Br3I2In4Tl (Imm2, #44) by GGA-PBEsol (remark: doubtful) => electron effective mass m* 0.24 m0
Ba2F8Si (C2/m, #12) by HSE => electron effective mass m* 0.58 m0
TlTaF6 (R-3) by r²SCAN (remark: doubtful) => electron effective mass m* 3.62 m0
ordered Ga0.2Al0.8As (Cm, #8) by r2SCAN+D4+SOC (remark: doubtful) => electron effective mass m* 0.33 m0
GeMg4Se5 (I4/m, #87) by r²SCAN => electron effective mass m* 0.15 m0
InGa5As6 (R3) by MS-PBEl => electron effective mass m* 0.02 m0
CaO2Tl2 (R-3m, #166) by LDA => electron effective mass m* 1.63 m0
ScGaCO (R-3m) by GGA-PBEsol => electron effective mass m* 0.71 m0
KScTe2 (R3m, #160) by r²SCAN => electron effective mass m* 0.86 m0
B2Ba2O6Sr (R-3m, #166) by r²SCAN => electron effective mass m* 0.56 m0
GeNiO6Y2 (R-3, #148) by GGA-PBEsol => electron effective mass m* 2.93 m0
Br2CdCl2K2 (I4/mmm, #139) by r²SCAN => electron effective mass m* 0.47 m0